With r²SCAN, we obtain for NbPtCu₄ (F4̄3m, #216) ((110) biaxial strain, ε = -1.6%) a lowest zone-centre optic mode frequency (negative when imaginary) of 100.6 cm^-1.
Calculations on ordered Zr₀.₅Ti₁.₅NS (P3m1, #156) with GGA-PBEsol yield a lowest zone-centre optic mode frequency (negative when imaginary) of 130.6 cm^-1, a phonon-limited in-plane resistivity ρab at 300 K of 16.35 uOhm cm, a c-axis ρe-ph at 300 K of 32.51 uOhm cm, a λep of 0.406 and a 300 K electron mean free path of 6.278 nm.
Calculations on GeS2 (P3121) with r²SCAN yield a lowest zone-centre optic mode frequency (negative when imaginary) of 57.12 cm^-1.
Calculations on TiMo₂Ni₉ (Fmmm, #69) with GGA-PBEsol yield a lowest zone-centre optic mode frequency (negative when imaginary) of 97.80 cm^-1.
Calculations on InGa6P7 (Imm2) (+2.4% biaxial strain in the (001) plane, other dimensions held) with GGA-PBEsol yield a lowest zone-centre optic mode frequency (negative when imaginary) of 59.28 cm^-1.
Calculations on GaAl₃N₃P (Amm2, #38) with HISS yield a lowest zone-centre optic mode frequency (negative when imaginary) of 127.0 cm^-1.
Calculations on LiSrSb (P4/nmm) with HSE yield a lowest zone-centre optic mode frequency (negative when imaginary) of 74.57 cm^-1.
Calculations on IrRh₂Zn (I4̄m2, #119) with GGA-PBEsol yield a lowest zone-centre optic mode frequency (negative when imaginary) of 161.0 cm^-1, a phonon-limited in-plane resistivity ρab at 300 K of 9.277 uOhm cm, a c-axis ρe-ph at 300 K of 19.29 uOhm cm, a λep of 0.218 and a 300 K electron mean free path of 9.880 nm.
Calculations on Sr₄Zn (Pm3̄m, #221) with LDA yield a lowest zone-centre optic mode frequency (negative when imaginary) of 37.55 cm^-1.
With r²SCAN, we obtain for Al3PAsSb (C2221) a lowest zone-centre optic mode frequency (negative when imaginary) of 82.20 cm^-1, an average lattice thermal conductivity at 300 K of 33.01 W/m-K and a mean κ_lat of the monoisotopic crystal at T = 300 K of 33.43 W/m-K.
Calculations on MgIr2ZnGa2 (P-3m1) with PET-MAD-S 1.6 (machine-learned potential) yield a lowest zone-centre optic mode frequency (negative when imaginary) of 82.04 cm^-1.
Calculations on MoCo₂ (Cmcm, #63) (at 20 GPa) with r²SCAN yield a lowest zone-centre optic mode frequency (negative when imaginary) of 135.8 cm^-1.
With r²SCAN, we obtain for CsK₂BiO₄ (I4̄2m, #121) (at 5 GPa) a lowest zone-centre optic mode frequency (negative when imaginary) of 74.60 cm^-1, an average electronic part of the relative permittivity of 3.117, a polarization-averaged long-wavelength refractive index of 1.765 and a signed birefringence (nε − nω) of -0.030.
Calculations on Ga₂AlAs₃ (I4̄m2, #119) ((001) biaxial strain, ε = +1%) with GGA-PBEsol yield a lowest zone-centre optic mode frequency (negative when imaginary) of 73.55 cm^-1, an average lattice thermal conductivity at 300 K of 29.20 W/m-K, a phonon thermal conductivity κph in the plane normal to c at 300 K of 32.00 W/m-K and a mean κ_lat of the monoisotopic crystal at T = 300 K of 29.60 W/m-K.
With LDA, we obtain for lead diselenide (Pa3̄, #205) ((111) biaxial strain, ε = +2.4%) a lowest zone-centre optic mode frequency (negative when imaginary) of 15.32 cm^-1.
With CHGNet 0.3.0 (machine-learned potential), we obtain for Ga5N3As2 (R3m) (+1% biaxial strain in the (10-10) plane) a lowest zone-centre optic mode frequency (negative when imaginary) of 32.00 cm^-1.